First-principles data

Q: What does PBEsol ΔSCF on r²SCAN+rVV10 geometries give for a surface Mo atom (bonded to 10 Mo, and to 2 Cl of the adsorbate; 0.1 Å above the adsorbate-free surface's top heavy atom) beside reacted WCl6 (split into Cl2W (on Mo) and 4 × Cl (on Mo)) on bare Mo(110) surface (adsorbate coverage of 0.89 per nm²) (remark: its lab check passed, but had no case like this; other products may be lower)?
A: The E_B(Mo 3d5/2) (E_F = 0, calibrated to one experimental line) is 227.85 eV and the Mo 3d5/2 CLS relative to the substrate component is -0.05 eV.